First-principles data

1. free-standing (100) film of 6 cation layers cut from body-centred tetragonal (P42/mnm) AlN, indexed on a 5.3 × 5.3 × 3.1 Å cell, 2×1 cell, with 2 HF taken up on each face per 33 Å² cell: r²SCAN+rVV10 (remark: not checked against measurements) mean bond length of F bound to 1 cation (at the surface) 1.66 Å, mean Bader charge of F bound to 1 cation (at the surface) -0.86 e, mean bond length of N bound to 4 cations (at the surface) 1.88 Å, mean Bader charge of N bound to 4 cations (at the surface) -2.40 e, mean bond length of NH bound to 3 cations (at the surface) 1.90 Å, mean Bader charge of NH bound to 3 cations (at the surface) -1.60 e
2. a free-standing (100) film of 8 cation layers cut from tetragonal (P42/nmc) Hf0.5Zr0.5O2, indexed on a 3.6 × 3.6 × 5.2 Å cell, Hf and Zr in alternate planes, with 1 HF taken up on each face per 37 Å² cell: r²SCAN+rVV10 (remark: not checked against measurements; it may have no barrier to the lower form; only metastable) mean bond length of F bound to 1 cation (at the surface) 1.94 Å, mean Bader charge of F bound to 1 cation (at the surface) -0.72 e, mean bond length of O bound to 3 cations (at the surface) 2.10 Å, mean Bader charge of O bound to 3 cations (at the surface) -1.30 e, mean bond length of OH bound to 2 cations (at the surface) 2.23 Å, mean Bader charge of OH bound to 2 cations (at the surface) -0.70 e